DFT results

| formula | space group | functional | formation energy per atom [eV/atom] | observed |
|---|---|---|---|---|
| CuPS | Cmc2₁, No. 36 | HSEsol | -0.32 | - |
| CaB2 | P6/mmm | r²SCAN | -0.21 | - |
| Sr₂MnO₃(OH) | P2₁, No. 4 | r²SCAN+rVV10 | -2.52 | - |
| rubidium gold telluride RbAuTe | Pnma, No. 62 | r²SCAN+rVV10 | -0.72 | - |
| CdSiTe3 | C2/m | vdW-DF3-opt2 | -0.10 | - |
| UCo intermetallic | I2₁3, No. 199 | r²SCAN | -0.13 | - |
| EuAg intermetallic | Pnma, No. 62 | PBE | -0.34 | - |
| potassium titanium fluoride K₂TiF₆ | Fm3̄m, No. 225 | r²SCAN | -3.50 | - |
| gold chloride AuCl | I4₁/amd, No. 141 | r²SCAN+D4 | -0.32 | formation enthalpy -35.2 kJ/mol (298 K) |
| bct5 Si | - | PBE | 0.29 | - |
| praseodymium cobalt boride PrCo₄B₄ | P4₂/n, No. 86 | PBE | -0.45 | - |
| tantalum niobium sulfide Ta₂NbS₂ | Aem2, No. 39 | r²SCAN+rVV10 | -0.91 | - |